DFT results

Task: estimate the r2SCAN meta-GGA result for BaPd(PO4)2 in R-3, no. 148 (at 300 kelvin).
Answer: wavenumber below which vibrational modes carry 50% of the heat current 59 cm^-1 and wavenumber below which vibrational modes carry 90% of the heat current 220 cm^-1

Task: estimate the r2SCAN meta-GGA result for Y3Sb5O12 in I-43m (remark: signs depend on the cell's orientation).
Answer: piezoelectric modulus e14 0.26 C/m²

Task: estimate the r²SCAN+U result for Sr4MnTaO8 in Cmmm.
Answer: total magnetic moment per atom 0.00 Bohr magnetons per atom

Task: estimate the r2SCAN meta-GGA result for Nb2Te3O11 in P21212, no. 18.
Answer: Kurtz–Perry effective second-harmonic generation coefficient dKP 0.46 pm/V, maximum SHG coefficient d for parallel pump and harmonic polarizations 0.63 pm/V and Miller's delta 0.011 pm/V